{"compound": "orthorhombic Ti₃Sn", "system": "under 8 GPa pressure", "method": "HISS", "average volume per atom [Å³ per atom]": 17}
{"compound": "Sc₂C₃N₆", "space_group": "#167", "system": "under 5 GPa pressure", "method": "HSE06", "average volume per atom [Å³ per atom]": 13}
{"compound": "vanadium cobalt nickel silicide V₄CoNi₃Si₄", "space_group": "#25", "method": "PBEsol", "density of states N(E) averaged over approximately EF ± 0.4 eV [states/eV per atom]": 0.665, "Voigt–Reuss–Hill shear modulus [GPa]": 66.27, "E_VRH [GPa]": 177.7, "Poisson's ratio from the Hill-averaged bulk and shear moduli": 0.341, "polycrystalline longitudinal elastic wave velocity vl [km/s]": 6.905, "speed of sound (shear waves, polycrystal) [km/s]": 3.392}
{"compound": "zirconium ruthenium platinum silicide Zr₂RuPt₃Si₄", "space_group": "#115", "system": "under 10 GPa pressure", "method": "PBEsol+DMFT", "maximum long-time d-shell magnetic moment in the paramagnetic phase [Bohr magnetons]": 0.048, "highest instantaneous on-site magnetic moment of the d electrons [Bohr magnetons]": 1.401, "quasiparticle mass renormalization": 1.011}
{"compound": "iron nickel arsenide Fe₂Ni₉As", "space_group": "#123", "system": "under 5 GPa pressure", "method": "LDA+SOC", "total magnetic moment per atom [μ_B/atom]": 0.8}
{"compound": "cobalt chromium gallium oxide Co₂CrGaO₆", "space_group": "#146", "method": "HSE12s", "total magnetic moment per atom [μ_B/atom]": 0.3}
{"compound": "tantalum chromium aluminum carbide Ta₃CrAl₂C₂", "space_group": "#156", "method": "SOGGA", "density of states N(E) averaged over approximately EF ± 0.2 eV [states/eV per atom]": 0.402}
{"compound": "intermetallic CrCo₂Ni₉", "space_group": "#123", "method": "PBEsol", "calculated E_gap [eV]": 0.0}
{"compound": "thortveitite (Sc₂Si₂O₇)", "system": "under 2.5 GPa pressure", "method": "HSE06", "calculated E_gap [eV]": 6.4}
{"compound": "Ga₃AlPSb₃", "space_group": "#160", "system": "(0001) in-plane biaxial strain of -0.5%", "method": "PET-OMAD-S (machine-learned potential)", "average volume per atom [Å³ per atom]": 26}
{"compound": "bismuth tantalum sulfide BiTaS₄", "space_group": "#12", "method": "r2SCAN+D3(BJ)", "length of lattice vector a [Å]": 13.11, "unit-cell parameter b [Å]": 3.656, "length of lattice vector c [Å]": 6.712, "ρ [g/cm^3]": 6.115, "mean nearest-neighbour distance [Å]": 2.500, "angle between the a and c axes of the conventional cell [deg]": 119.0}
{"compound": "intermetallic CrFeIr₂", "space_group": "#47", "system": "(001) in-plane biaxial strain of +2%", "method": "PBEsol+DMFT", "maximum long-time d-shell magnetic moment in the paramagnetic phase [Bohr magnetons]": 1.573, "highest instantaneous on-site magnetic moment of the d electrons [Bohr magnetons]": 2.300, "quasiparticle mass renormalization": 2.445}
{"compound": "CoIrNiSi6", "space_group": "P3m1", "method": "LDA", "density of states N(E) averaged over approximately EF ± 0.2 eV [states/eV per atom]": 0.239}
{"compound": "intermetallic TaPt₆Ga", "space_group": "#123", "method": "PET-OMat-S (machine-learned potential)", "average volume per atom [Å³ per atom]": 16}
{"compound": "intermetallic HfPdNiAl", "space_group": "#216", "method": "RPA@r2SCAN", "total energy with respect to the P3̄m1 structure [meV per atom]": 27.21}
{"compound": "GdNiO2", "space_group": "P4/mmm", "method": "HSE06", "average volume per atom [Å³ per atom]": 12}
{"compound": "tin magnesium oxide Sn₂MgO₃", "space_group": "#31", "method": "HSE06", "calculated smallest direct gap [eV]": 2.103, "directionally averaged hole effective mass (harmonic mean) [m_e]": 0.521, "median photon energy hν for optical transitions [eV]": 4.809}
{"compound": "MnCoNi2B4", "space_group": "Pm", "method": "PET-OMat-S (machine-learned potential)", "Voigt–Reuss–Hill shear modulus [GPa]": 125.9, "E_VRH [GPa]": 325.2, "Poisson's ratio from the Hill-averaged bulk and shear moduli": 0.291, "polycrystalline longitudinal elastic wave velocity vl [km/s]": 7.742, "speed of sound (shear waves, polycrystal) [km/s]": 4.201, "Debye temperature derived from elastic moduli [K]": 698.2}
{"compound": "Rb₂Al₂BiAsH₂", "space_group": "#6", "system": "under uniaxial strain of -2.4% in the [010] direction, other dimensions fixed", "method": "r2SCAN", "remark": "doubtful", "directionally averaged hole effective mass (harmonic mean) [m_e]": 0.265}
{"compound": "Y₃MnFeSb₃O₁₄", "space_group": "#166", "method": "PBEsol", "density of states N(E) averaged over approximately EF ± 0.4 eV [states/eV per atom]": 0.255, "spin polarization around the Fermi energy [%]": -16.11, "maximum spin magnetic moment on a single atom [Bohr magnetons]": 4.382}
{"compound": "calcium tin oxide Ca₂SnO₄", "space_group": "#55", "system": "+3% (100) biaxial strain, out-of-plane dimension fixed", "method": "PET-MAD-S 1.6 (machine-learned potential)", "total energy per atom referenced to zero strain [meV per atom]": 20.34, "mean in-plane stress σ∥ (positive = tensile) [GPa]": 7.849}
{"compound": "intermetallic Fe₂Pt₃Ni₇", "space_group": "#12", "method": "EAM (force field)", "average volume per atom [Å³ per atom]": 12}
{"compound": "Hf₄TiSSe₉", "space_group": "#8", "method": "B3PW91", "calculated E_gap [eV]": 1.2}
{"compound": "intermetallic ZrMn₂Cd₃", "space_group": "#123", "method": "MACE-MPA-0 (machine-learned potential)", "remark": "doubtful: it relaxed to a cell whose proportions differ from the given one's by over 8%", "bulk modulus [GPa]": 79}
{"compound": "tin mercury selenide SnHg₃Se₄", "space_group": "#139", "method": "PET-OMat-S (machine-learned potential)", "formation enthalpy [eV atom⁻¹]": -0.2}
{"compound": "strontium aluminum oxide Sr₃Al₂O₆", "space_group": "#139", "system": "(100) in-plane biaxial strain of -2.4%", "method": "LDA", "calculated smallest direct gap [eV]": 2.348, "measured": "unstrained Sr3Al2O6 (Pa-3): band gap 6.3 eV"}
{"compound": "MnGa2Se4", "space_group": "I-4", "system": "-0.5% uniaxial strain along [001]", "method": "TPSS", "total magnetic moment per atom [μ_B/atom]": 0.7}
{"compound": "NiGaGe₂O₆", "space_group": "#146", "method": "PBEsol", "total magnetic moment per atom [μ_B/atom]": 0.2}
{"compound": "ordered Rb₀.₅K₀.₅C", "space_group": "#2", "method": "r2SCAN", "electron band mass [m_e]": 1.69}
{"compound": "intermetallic Rh₄AuSn₃", "space_group": "#123", "method": "vdW-DF-cx", "density of states N(E) averaged over approximately EF ± 0.2 eV [states/eV per atom]": 0.426}
{"compound": "intermetallic TiAl₇", "space_group": "#225", "method": "OFR2", "average volume per atom [Å³ per atom]": 16}
{"compound": "ScSbSe₃", "space_group": "#11", "method": "LAK", "electron band mass [m_e]": 0.76}